Calculated properties

Cu3NbTe2S2 (Cmm2), interstitial H
functional: the study of a defect (r2SCAN, against HSE06's band edges)
defect formation energy at mid-gap under the most favorable growth conditions: 2.00 eV

tetragonal silver copper iodide AgCuI$_2$ (I$\bar{4}$2d), interstitial H (H$_{\mathrm{i}}$)
functional: the study of a defect (r2SCAN+rVV10, against HSE06's band edges)
defect formation energy at mid-gap under the most favorable growth conditions: 1.66 eV

hexagonal thallium(I) orthoborate (P6$_3$/m), interstitial H (H$_{\mathrm{i}}$)
functional: the study of a defect (r2SCAN+rVV10, against HSE06's band edges)
defect formation energy at mid-gap under the most favorable growth conditions: 1.10 eV

CsCu2NbTe4 (Ama2), interstitial H
functional: the study of a defect (r2SCAN+rVV10, against HSE06's band edges)
defect formation energy at mid-gap under the most favorable growth conditions: 1.87 eV
E$_f$(H_i⁺, E$_F$ = E$_{VBM}$): 1.16 eV

tetragonal thallium tin chloride TlSn$_2$Cl$_5$ (I4/mcm), In on the Sn site (In$_{\mathrm{Sn}}$)
functional: the study of a defect (r2SCAN+rVV10, against HSE06's band edges)
defect formation energy at mid-gap under the most favorable growth conditions: 0.49 eV
emission peak energy: 0.74 eV

tetragonal cesium calcium antimonide CsCaSb (P4/nmm), interstitial H (H$_{\mathrm{i}}$)
functional: the study of a defect (r2SCAN+rVV10, against HSE06's band edges)
defect formation energy at mid-gap under the most favorable growth conditions: 1.45 eV

In2Te3 (Cc), Sb on Te's site
functional: the study of a defect (r2SCAN, against HSE06's band edges)
defect formation energy at mid-gap under the most favorable growth conditions: 0.57 eV

NaLaPo2 (R-3m), interstitial H
functional: the study of a defect (r2SCAN+rVV10, against HSE06's band edges)
defect formation energy at mid-gap under the most favorable growth conditions: 1.37 eV

NaBaSb (P-62m), interstitial H
functional: the study of a defect (r2SCAN, against HSE06's band edges)
defect formation energy at mid-gap under the most favorable growth conditions: 1.25 eV

triclinic rubidium tin oxide Rb$_4$SnO$_4$ (P$\bar{1}$), interstitial H (H$_{\mathrm{i}}$)
functional: the study of a defect (r2SCAN, against HSE06's band edges)
defect formation energy at mid-gap under the most favorable growth conditions: 0.08 eV

trigonal cesium copper sulfide CsCu$_3$S$_2$ (P$\bar{3}$m1), interstitial H (H$_{\mathrm{i}}$)
functional: the study of a defect (r2SCAN+rVV10, against HSE06's band edges)
defect formation energy at mid-gap under the most favorable growth conditions: 1.56 eV

defect chalcopyrite zinc aluminum telluride, interstitial H (H$_{\mathrm{i}}$)
functional: the study of a defect (r2SCAN, against HSE06's band edges)
defect formation energy at mid-gap under the most favorable growth conditions: 1.71 eV

monoclinic SbAsSe$_3$ (P2$_1$/c), interstitial H (H$_{\mathrm{i}}$)
functional: the study of a defect (r2SCAN+rVV10, against HSE06's band edges)
defect formation energy at mid-gap under the most favorable growth conditions: 1.23 eV

LiLaSiS₄ (Ama2), Hᵢ center
functional: the study of a defect (r2SCAN+rVV10, against HSE06's band edges)
defect formation energy at mid-gap under the most favorable growth conditions: 1.54 eV
E$_f$(H_i⁺, E$_F$ = E$_{VBM}$): -0.23 eV

monoclinic cesium gallium selenide Cs$_3$GaSe$_3$ (P2$_1$/c), As on the Se site (As$_{\mathrm{Se}}$)
functional: the study of a defect (r2SCAN+rVV10, against HSE06's band edges)
defect formation energy at mid-gap under the most favorable growth conditions: 0.63 eV

orthorhombic NaGe$_3$P$_3$ (Pmc2$_1$), interstitial H (H$_{\mathrm{i}}$)
functional: the study of a defect (r2SCAN, against HSE06's band edges)
defect formation energy at mid-gap under the most favorable growth conditions: 1.33 eV

orthorhombic cesium lead chloride CsPb$_2$Cl$_5$ (Cmmm), Tl on the Pb site (Tl$_{\mathrm{Pb}}$)
functional: the study of a defect (r2SCAN+rVV10, against HSE06's band edges, with one trapped carrier's self-interaction removed)
defect formation energy at mid-gap under the most favorable growth conditions: -0.13 eV

Rb2Re3Se6 (C2/c), interstitial H
functional: the study of a defect (r2SCAN, against HSE06's band edges)
defect formation energy at mid-gap under the most favorable growth conditions: 1.27 eV
E$_f$(H_i⁺, E$_F$ = E$_{VBM}$): 0.56 eV

monoclinic sodium aluminum telluride Na$_3$AlTe$_3$ (C2/c), Sb on the Te site (Sb$_{\mathrm{Te}}$)
functional: the study of a defect (r2SCAN+rVV10, against HSE06's band edges)
defect formation energy at mid-gap under the most favorable growth conditions: 0.85 eV

orthorhombic thallium tin bromide TlSnBr$_3$ (Cmcm), In on the Sn site (In$_{\mathrm{Sn}}$)
functional: the study of a defect (r2SCAN+rVV10, against HSE06's band edges)
defect formation energy at mid-gap under the most favorable growth conditions: 0.36 eV
emission peak energy: 0.41 eV

cubic cadmium rhodium sulfide CdRh$_2$S$_4$ (Fd$\bar{3}$m), interstitial H (H$_{\mathrm{i}}$)
functional: the study of a defect (r2SCAN, against HSE06's band edges)
defect formation energy at mid-gap under the most favorable growth conditions: 1.63 eV

BaCu2S2 (C2/m), interstitial H
functional: the study of a defect (r2SCAN, against HSE06's band edges)
defect formation energy at mid-gap under the most favorable growth conditions: 1.47 eV

monoclinic VSbO$_5$ (C2/c), interstitial H (H$_{\mathrm{i}}$)
functional: the study of a defect (r2SCAN+rVV10, against HSE06's band edges, with one trapped carrier's self-interaction removed)
defect formation energy at mid-gap under the most favorable growth conditions: -0.78 eV

cubic cesium strontium hydride CsSrH$_3$ (Pm$\bar{3}$m), La on the Sr site (La$_{\mathrm{Sr}}$)
functional: the study of a defect (r2SCAN, against HSE06's band edges, with one trapped carrier's self-interaction removed)
defect formation energy at mid-gap under the most favorable growth conditions: -0.14 eV

tetragonal strontium copper oxide SrCu$_2$O$_2$ (I4$_1$/amd), N on the O site (N$_{\mathrm{O}}$)
functional: the study of a defect (r2SCAN, against HSE06's band edges)
defect formation energy at mid-gap under the most favorable growth conditions: 3.15 eV

monoclinic lithium lutetium iodide Li$_3$LuI$_6$ (C2/m), Te on the I site (Te$_{\mathrm{I}}$)
functional: the study of a defect (r2SCAN+rVV10, against HSE06's band edges)
defect formation energy at mid-gap under the most favorable growth conditions: 0.87 eV
emission peak energy: 2.01 eV
classical capture barrier height in the configuration coordinate diagram: 1.39 eV

β-divanadium pentoxide, interstitial H (H$_{\mathrm{i}}$)
functional: the study of a defect (r2SCAN+rVV10, against HSE06's band edges, with one trapped carrier's self-interaction removed)
defect formation energy at mid-gap under the most favorable growth conditions: -0.61 eV

trigonal barium zinc oxide (P3$_1$21), O vacancy (V$_{\mathrm{O}}$)
functional: the study of a defect (r2SCAN, against HSE06's band edges)
defect formation energy at mid-gap under the most favorable growth conditions: 0.90 eV

trigonal Al$_3$SiCN$_3$ (P3m1), Be on the Al site (Be$_{\mathrm{Al}}$)
functional: the study of a defect (r2SCAN, against HSE06's band edges)
defect formation energy at mid-gap under the most favorable growth conditions: 0.34 eV

thiogallate-type cadmium aluminum sulfide, interstitial H (H$_{\mathrm{i}}$)
functional: the study of a defect (r2SCAN, against HSE06's band edges)
defect formation energy at mid-gap under the most favorable growth conditions: 1.19 eV

tetragonal zinc beryllium sulfide ZnBeS$_2$ (I$\bar{4}$2d), Li on the Zn site (Li$_{\mathrm{Zn}}$)
functional: the study of a defect (r2SCAN, against HSE06's band edges, with one trapped carrier's self-interaction removed)
defect formation energy at mid-gap under the most favorable growth conditions: -0.34 eV

tetragonal RbIF (I4/mmm), interstitial H (H$_{\mathrm{i}}$)
functional: the study of a defect (r2SCAN+rVV10, against HSE06's band edges)
defect formation energy at mid-gap under the most favorable growth conditions: 1.54 eV